PbInF$_7$ [P2$_1$, No. 4] | G0W0 with the Bethe-Salpeter equation (from r²SCAN) | calculated G0W0+BSE optical gap 4.63 eV | G0W0-BSE energy of the first direct exciton 4.64 eV | calculated excitonic binding energy entering the optical bandgap 0.97 eV
Ca(OH)I [Pnma, No. 62] | G0W0 with the Bethe-Salpeter equation (from r²SCAN) | calculated G0W0+BSE optical gap 5.73 eV | G0W0-BSE energy of the first direct exciton 5.73 eV | calculated excitonic binding energy entering the optical bandgap 0.41 eV
BiAsO$_4$ (bismuth arsenate) [I4$_1$/amd, No. 141] | G0W0 with the Bethe-Salpeter equation (from r²SCAN) | calculated G0W0+BSE optical gap 5.11 eV | G0W0-BSE energy of the first direct exciton 5.18 eV | calculated excitonic binding energy entering the optical bandgap 0.47 eV